Within r²SCAN, an O atom (bonded to 2 Ga and 1 Zn; 2.57 Å from the defect) at an O vacancy holding one H (charge -1; as H on metal; the missing O was bonded to 1 Ga and 2 Zn; nearest metals Ga at 1.8 Å, Zn at 2.1 Å, Zn at 2.6 Å, In at 2.9 Å and Ga at 3.1 Å) in a-InGaZnO4 (low density, 5.53 g/cc) (remark: such values missed their lab check; a learned potential made the glass; the structure isn't a minimum in HSE06; it may ionize in a larger cell; metals trap two of the electrons, and in HSE06 such forms are almost never as stable as charge +1; includes a lasting rearrangement of the glass) is found to have a ¹⁷O quadrupolar coupling constant C_Q of 4.26 MHz and a η_Q of 0.86.